DFT results

[r2SCAN+D3(BJ)] In3GaTe4 in Pm, sheet, 3 layers (remark: doubtful): EA = 4.21 eV
[HSE06@PBE] Bi3SbTe6, sheet: EA = 4.28 eV
[DFT-HSE06] Cd3ZnS2Se2 in Cm, (010) slab, t_film = 10.3 Å: EA = 3.78 eV
[DFT-PBE] SnGeSTe in R3m, (11-20) slab, t_film = 8.2 Å: EA = 3.94 eV
[DFT-PBE] wurtzite InSb, (11-20) slab, t_film = 6.8 Å: EA = 4.18 eV [expt.: InSb (zincblende, F-43m): electron affinity 4.59 eV (298 K)]
[DFT (LDA)] norsethite BaMgC2O6 in R-3m, (11-20) slab, t_film = 10.1 Å: EA = 3.09 eV
[HSE06@PBE] Ta2O5 in Pmmn, (010) slab, t_film = 6.6 Å: EA = 3.11 eV [expt.: Ta2O5 (phase not stated): electron affinity 3.3 eV]
[HSE06@PBE] Na2HgO2 in I4/mmm, (100) slab, t_film = 6.9 Å: EA = 2.10 eV
[HSE06@PBE] In2AlP2As in P3m1, (11-20) slab, t_film = 6.2 Å: EA = 4.42 eV
[r2SCAN+rVV10+SOC] SnPtS2Se2 in C2/m, sheet, thickness of 3 layers: EA = 4.99 eV
[DFT-PBE] Bi3SbS3Te3 in Cm, (010) slab, t_film = 4.2 Å: EA = 3.12 eV
[DFT (LDA)] TlGaSe2 in I4/mcm, (100) slab, t_film = 15.6 Å: EA = 5.23 eV
[vdW-DF-C09] Sb4S3Te3 in Cm, sheet, layer number N = 1 (remark: doubtful): EA = 4.27 eV
[HSEsol] HfZr3S2Se4Te2, sheet: EA = 4.89 eV
[r2SCAN+rVV10] Sn3PbO4, sheet (remark: doubtful): EA = 2.66 eV
[DFT-PBEsol] wurtzite ZnO in P6_3mc, (10-10) slab, t_film = 11.2 Å: EA = 5.00 eV [expt.: electron affinity 4.6 eV (single crystal, (10-10) face, sputtered and annealed, extrapolated to time zero after annealing, ARUPS)]
[r2SCAN+rVV10] Hf3ZrSe8 in C2/m, sheet, layer number N = 1: EA = 5.02 eV
[DFT-PBEsol] Ga2AlAs3 in P3m1, (11-20) slab, t_film = 8.0 Å: EA = 4.16 eV
[r2SCAN+D3(BJ)] SnGeS4 in I4_1/a, sheet, layer number N = 1: EA = 4.33 eV
[DFT (LDA)] Y2O3 in R-3c, (0001) slab, t_film = 10.0 Å: EA = 1.31 eV [expt.: Y2O3 (Ia-3): electron affinity 1.84 eV]
[DFT-PBEsol] TiWO5 in Pmn2_1, (100) slab, t_film = 9.4 Å: EA = 5.53 eV
[PBEsol+D3] Ga2TeSe in R3m, sheet, thickness of 3 layers (remark: doubtful): EA = 4.69 eV
[HSEsol] Sr2TiSnO6 in I4/m, (100) slab, t_film = 8.4 Å: EA = 3.44 eV
[PBE+D3(BJ)] Ga2SeS in P-3m1, sheet, thickness of 3 layers (remark: doubtful): EA = 4.08 eV
[HSE06@PBE] BiSb, (11-20) film, about 9 Å thick, with arsenic in place of the outermost antimony (remark: doubtful: the step to a band edge, which was taken from another method's bands, may not hold here): EA = 4.26 eV
[RPBE] Li2Bi2Se3S in Imm2, (100) slab, t_film = 14.0 Å: EA = 3.90 eV
[DFT-HSE06] InAlO3 in Cc, (010) surface, 6.1 Å film: EA = 3.95 eV
[r2SCAN+D3(BJ)] ThTe3 in P2_1/m, sheet, thickness of 2 layers: EA = 4.92 eV
[DFT-PBEsol] HfZrO4, (001) film, approximately 7 Å in thickness, {100}-oriented with respect to the parent tetragonal axes: EA = 2.28 eV
[DFT-PBEsol] Sc2In3AlN6 in C2/m, (010) slab, t_film = 9.6 Å: EA = 3.61 eV
[DFT-PBE] Ba2SnO4 in I4/mmm, (001) slab, t_film = 6.7 Å: EA = 1.42 eV
[DFT-PBEsol] InAl2P3 in P3m1, (11-20) slab, t_film = 4.0 Å: EA = 3.79 eV